| compound | space group | case | theory | maximum spin magnetic moment on a single atom [μ_B] |
|---|---|---|---|---|
| monoclinic MgV$_2$Br$_6$ | C2/m | on the lattice of MgV2Cl6 | r2SCAN+D3(BJ) | 2.641 |